{"formula": "Li2AuBi", "sg": "F-43m, #216", "xc": "DFT-r2SCAN", "E_form [eV per atom]": -0.47}
{"formula": "Pd2Au6Sn", "sg": "P42/mnm, #136", "xc": "DFT-r2SCAN", "E_form [eV per atom]": -0.14}
{"formula": "CaGd2O4", "sg": "Pnma, #62", "xc": "DFT-r2SCAN", "E_form [eV per atom]": -3.50}
{"formula": "La4NiAg", "sg": "P21/m", "xc": "DFT-r2SCAN", "E_form [eV per atom]": -0.18}
{"formula": "ScNi2Ga", "sg": "Fm-3m, #225", "xc": "DFT-r2SCAN", "E_form [eV per atom]": -0.56}
{"formula": "Sc2Zn5In", "sg": "Cmcm, #63", "xc": "DFT-r2SCAN", "E_form [eV per atom]": -0.32}
{"formula": "Li3NiCr3S8", "sg": "R-3m", "xc": "DFT-r2SCAN", "E_form [eV per atom]": -1.08}
{"formula": "YSc4S5", "sg": "Immm, #71", "xc": "DFT-r2SCAN", "E_form [eV per atom]": -2.12}